Computed values

[r2SCAN] Co3Se4 (space group P-31m): net magnetic moment = 0.1 μB per atom
[r2SCAN] tetragonal Al2CoV (space group P4/mmm, No. 123): net magnetic moment = 0.0 μB per atom
[HSE06] monoclinic SrBeC2O6 (space group C2, No. 5): net magnetic moment = 0.0 μB per atom
[r2SCAN] hexagonal Al7Mn3Sc3Si5 (space group P6_3/mmc, No. 194): net magnetic moment = 0.0 μB per atom
[r2SCAN] hexagonal Ti2GeN (space group P6_3/mmc, No. 194): net magnetic moment = 0.0 μB per atom
[r2SCAN] monoclinic WNaSi2 (space group P2_1/m, No. 11): net magnetic moment = 0.0 μB per atom
[r2SCAN] hexagonal Ti7Ge (space group P-6m2, No. 187): net magnetic moment = 0.0 μB per atom
[r2SCAN+rVV10] orthorhombic TiNdTe3 (space group Pnma, No. 62) (remark: 4f moments left out; the magnetic order is undecided): net magnetic moment = 0.2 μB per atom
[r2SCAN] cubic In2IrCo3Hf2 (space group Pn-3m, No. 224): net magnetic moment = 0.0 μB per atom
[r2SCAN] monoclinic Mg2Gd2O5 (space group P2_1/m, No. 11): net magnetic moment = 0.0 μB per atom
[r2SCAN] orthorhombic AlCa2F7 (space group Pnma, No. 62): net magnetic moment = 0.0 μB per atom
[r2SCAN] monoclinic ZnPdIrRuNiY (space group P2_1/c, No. 14): net magnetic moment = 0.0 μB per atom
[r2SCAN+rVV10] trigonal HfSc2MnSe6 (space group P-31m, No. 162): net magnetic moment = 0.0 μB per atom
[r2SCAN] CaOs2O6 (space group Pmc21): net magnetic moment = 0.0 μB per atom
[r2SCAN+U] monoclinic VFeLa2O6 (space group C2/m, No. 12): net magnetic moment = 0.3 μB per atom
[PBEsol] Zr3Co2Ni2Sn3 (space group I-4m2) (remark: the magnetic order is undecided): net magnetic moment = 0.0 μB per atom
[r2SCAN] rhombohedral LiAl3B6O16H4 (space group R3m, No. 160): net magnetic moment = 0.0 μB per atom
[HSE06] tetragonal NiZnO2 (space group I4_1/amd, No. 141): net magnetic moment = 0.0 μB per atom
[r2SCAN] orthorhombic Ta5LaN4 (space group Pca2_1, No. 29): net magnetic moment = 0.0 μB per atom
[r2SCAN] ZrSn2O6 (space group Pbcn): net magnetic moment = 0.0 μB per atom
[r2SCAN] tetragonal Al2Mn4MoTa (space group P4/mmm, No. 123): net magnetic moment = 1.3 μB per atom
[r2SCAN+rVV10] hexagonal vanadium pentoxide (space group P-62m, No. 189): net magnetic moment = 0.0 μB per atom
[r2SCAN+rVV10] tetragonal Zn2TeSe (space group P-4m2, No. 115): net magnetic moment = 0.0 μB per atom
[r2SCAN+rVV10] In3SbS4 (space group P-4m2): net magnetic moment = 0.0 μB per atom
[r2SCAN] TiTaNb4Mn9Sn5 (space group I-4): net magnetic moment = 1.3 μB per atom
[r2SCAN] tetragonal Nb11CrO12 (space group I4/mmm, No. 139): net magnetic moment = 0.0 μB per atom
[r2SCAN] hexagonal Ir5Re4B (space group P-6m2, No. 187): net magnetic moment = 0.0 μB per atom
[r2SCAN+U] trigonal Mn2BiO6 (space group P-31m, No. 162): net magnetic moment = 0.0 μB per atom
[r2SCAN] monoclinic ZrCa3O5 (space group P2_1/c, No. 14): net magnetic moment = 0.0 μB per atom
[r2SCAN] Mn7OsIr2Ga2 (space group P-4m2): net magnetic moment = 0.3 μB per atom
[r2SCAN+U] hulsite (Fe3O5B) (remark: the magnetic order is undecided): net magnetic moment = 0.0 μB per atom
[r2SCAN] NaIn4Ru3O14 (space group C2): net magnetic moment = 0.0 μB per atom